Computed values

According to r2SCAN meta-GGA, the (11-21) surface plane of Mn<sub>3</sub>SnGe<sub>2</sub> [P6/mmm] has an E<sub>surf</sub> of 1.07 J m-2.
According to r2SCAN meta-GGA, CsBaBi [P4/nmm] has a modulus of rigidity of 5 GPa and a Young modulus of 13 GPa.
According to DFT (PBEsol), Co<sub>3</sub>BeSi<sub>4</sub> [R-3m] has a bulk modulus B of 197 GPa.
According to Boltzmann equation in r2SCAN+U, Fe2Ga2As2O9 [Pbam] (temperature: 300) (remark: without scattering by spins) has a r2SCAN+U BTE lattice thermal conductivity κ<sub>lat</sub> at room temperature, averaged over x, y and z of 6.57 W/mK, a lattice thermal conductivity κ<sub>l</sub> along the lowest-conductivity direction, calculated with r²SCAN+U at room temperature of 4.65 W/mK and a r2SCAN+U anisotropy ratio (max/min) of the lattice thermal conductivity at room temperature of 1.8.
According to Boltzmann equation in PET-MAD, on a structure that the potential relaxed and DFT didn't, Li<sub>2</sub>Be<sub>2</sub>SiS<sub>5</sub> [P1] (temperature: 300) has a mean lattice thermal conductivity κ<sub>L</sub> at room temperature (BTE, machine learning potential) of 15.88 W/mK, a highest principal lattice thermal conductivity at room temperature from the Peierls–Boltzmann equation with a machine-learned force field of 17.72 W/mK, a Boltzmann-transport lattice thermal conductivity κ<sub>l</sub> along the poorest-conducting direction at room temperature from a machine-learned force field of 14.76 W/mK, a ratio of κ<sub>L</sub> along the most conductive direction to that along the least conductive at room temperature (Boltzmann transport, ML interatomic potential) of 1.20, a direction-averaged LTC in the isotopically pure limit at room temperature (MLP-based phonon BTE) of 16.10 W/mK and a MLIP-BTE average phonon linewidth normalized by frequency at room temperature of 0.82 %.
According to r2SCAN meta-GGA, CdSb<sub>2</sub> [I4<sub>1</sub>22] (carriers: holes, per-atom: 0.1) has a r2SCAN superconducting transition temperature at a doping of 0.1 holes per atom of 4.4 K, a r2SCAN-based critical temperature for superconductivity in anisotropic theory under p-type doping of 0.1 holes per atom of 4.5 K, an EPC constant λ at a p-type doping level of 0.1 holes/atom (r2SCAN) of 0.91 and a r2SCAN ω<sub>ln</sub> for hole doping of 0.1 per atom of 6.6 meV.
At the r2SCAN meta-GGA level, the (010) surface of Cs2MnWN4 [Cm] shows an E<sub>surf</sub> of 0.41 J m-2.
According to Meep, on r2SCAN with the gap of HSE06, SrPbTi<sub>2</sub>S<sub>6</sub> [P2<sub>1</sub>/m] has a wire-grid polarisation extinction ratio for 248 nm light of 42.7 dB and a transmission of the wire grid at 248 nm of 41 %.
At the r2SCAN meta-GGA level, the (11-20) surface of KGa4AlSnP6 [P3m1] shows a workfunction of 4.58 eV.
At the r2SCAN+rVV10 level, the (110) surface plane of Cs<sub>3</sub>BiTe<sub>3</sub> [P2<sub>1</sub>3] shows an E<sub>surf</sub> of 0.23 J m-2.
According to B3LYP, Li<sub>2</sub>Ti<sub>3</sub>Pd<sub>2</sub>AuInAl<sub>2</sub> [P3m1] (remark: without LO-TO splitting) has a maximum zone-center phonon frequency (no LO-TO splitting) of 435 cm^-1.
At the HSE06 with independent particles level, MgRu2O8 [P1] shows an ε<sub>∞</sub> (HSE06-IPA) of 7.79 and an α<sub>HSE06</sub>(193 nm) of 60.25 per μm.